At the ensemble Monte Carlo (on r²SCAN's valleys corrected by HSE06) level, BaCu2Se2 in I4/mmm shows an electron mobility along the field by Monte Carlo of 120 cm²/(V s) and a mean velocity of electrons over their first 50 nm at 100 kV/cm of 1.15 10⁷ cm/s.
At the ensemble Monte Carlo (on r²SCAN's valleys corrected by HSE06, with an input set by hand) level, Li2ThN2 in P-3m1 (bands: hse06, direction: fastest, kelvin: 300, field: 100, length: 50, height: 1.0) (remark: with an input chosen by hand) shows an electron mobility along the field by Monte Carlo of 48 cm²/(V s).
At the ensemble Monte Carlo (on r²SCAN's valleys corrected by HSE06) level, Sr2HfS4 in Pbam shows an electron mobility along the field by Monte Carlo of 42 cm²/(V s), a mean energy of electrons at 20 kV/cm of 0.043 eV, a mean velocity of electrons over their first 50 nm at 20 kV/cm of 0.08 10⁷ cm/s and a drift velocity of electrons at 20 kV/cm of 0.083 10⁷ cm/s.
At the ensemble Monte Carlo (on r²SCAN's valleys corrected by HSE06) level, ZnBe2Se3 in Imm2 (bands: hse06, direction: fastest, kelvin: 300, field: 100, length: 50) shows an electron mobility along the field by Monte Carlo of 310 cm²/(V s).
At the ensemble Monte Carlo (on r²SCAN's valleys corrected by HSE06) level, Cs2SiP2 in Ibam (remark: with couplings borrowed from higher states) shows an electron mobility along the field by Monte Carlo of 46 cm²/(V s), a mean energy of electrons at 100 kV/cm of 0.058 eV, a mean velocity of electrons over their first 50 nm at 100 kV/cm of 0.37 10⁷ cm/s and a drift velocity of electrons at 100 kV/cm of 0.38 10⁷ cm/s.
At the ensemble Monte Carlo (on r²SCAN's valleys corrected by HSE06, with an input set by hand) level, InAl2P3 in Cc (bands: hse06, direction: fastest, kelvin: 300, field: 100, length: 50, height: 0.01) (remark: with an input chosen by hand) shows an electron mobility along the field by Monte Carlo of 440 cm²/(V s).
According to ensemble Monte Carlo (on r²SCAN's valleys corrected by HSE06), CaGa2Sb2O7 in R32 (remark: with couplings borrowed from higher states) has an electron mobility along the field by Monte Carlo of 13 cm²/(V s), a mean energy of electrons at 20 kV/cm of 0.039 eV, a mean velocity of electrons over their first 50 nm at 20 kV/cm of 0.03 10⁷ cm/s and a drift velocity of electrons at 20 kV/cm of 0.0252 10⁷ cm/s.